The (010) surface of RbVCl6 [C2/m] (10.3 Å film) was studied in DFT-HSE06, where its theoretical minimum direct band gap equals 2.026 eV.